Computed values

Within GW (G0W0 from PBEsol), Fe2TeSeS2 [Pm] (2 + 2 superlattice) is found to have a computed band gap of 0.66 eV.